adsorbed Mo monomer on C-modified Ru(0001) (¼ ML C) / r²SCAN+rVV10 (remark: this method missed its lab check on metal adatoms; the added element's arrangement is assumed) / energy of adsorption from the free atom (negative for stable adsorption): -4.654 eV
a single Co adatom on Cu(100) with a quarter monolayer of I / r²SCAN+rVV10 (remark: this method missed its lab check on metal adatoms; the added element's arrangement is assumed) / energy of adsorption from the free atom (negative for stable adsorption): -3.612 eV
a single Mo adatom on Mo(110) with Ru in a quarter of its top layer / RPBE (remark: the same calculation in r2SCAN+rVV10 missed its lab check on metal adatoms; the added element's arrangement is assumed) / energy of adsorption from the free atom (negative for stable adsorption): -4.800 eV
single Ru adatom on W(110) with Ag in a quarter of its top layer / DFT-PBEsol (remark: the same calculation in r2SCAN+rVV10 missed its lab check on metal adatoms; the added element's arrangement is assumed) / energy of adsorption from the free atom (negative for stable adsorption): -7.657 eV